AlN(10-10) fully terminated with OH on the top Al atoms and H on the top N atoms, one per atom, recoil ejection of NH from the surface, kick along the outward normal to the group NH as a whole, which has 3 N-Al bonds to the surface and whose N lies 2.25 Å below the highest atom, 0.93 nm² cell at 0 K, one trajectory after a recoil of 10.84 eV by r²SCAN molecular dynamics => NH kinetic energy perpendicular to the surface at 4.67 fs 9.09 eV, NH kinetic energy perpendicular to the surface at 10.19 fs 5.16 eV, NH kinetic energy perpendicular to the surface at 17.66 fs 2.37 eV, NH kinetic energy perpendicular to the surface at 28.11 fs 1.18 eV, NH kinetic energy perpendicular to the surface at 42.34 fs 0.78 eV, NH kinetic energy perpendicular to the surface at 61.73 fs 0.26 eV